Calculated properties

[optB86b-vdW] Ba-Rh-In compound BaRh2In (#166) (remark: doubtful: it includes the strain energy of another functional's geometry): formation energy per atom = -0.3 eV atom⁻¹